DFT results

According to B3LYP, Ba9CaW10O40 [I-4] (no spin) has a mass per unit volume of 6.06 g cm⁻³.